{"formula": "C2Si2Y3", "sg": "Cmmm, No. 65", "xc": "r2SCAN, from the optical spectrum", "intraband plasma frequency [eV]": 3.05}